{"formula": "InGaZnO4 (amorphous, low density, 5.24 g/cm³)", "case": "In atom (bonded to 6 O at 2.14 to 2.30 Å), defect-free quenched configuration #2", "xc": "DFT (r2SCAN)", "remark": "such values missed their lab check, which had only other elements; a learned potential made the glass", "quadrupole coupling C_Q of ¹¹⁵In [MHz]": 57, "field-gradient asymmetry η": 0.75}